Cu2TeBr2 [Pmmm] by rev-vdW-DF2 -> average volume per atom 29.7 Å^3/atom
MoPN3 [Amm2] by MACE-MPA-0 (machine-learned potential) -> average volume per atom 14.1 Å^3/atom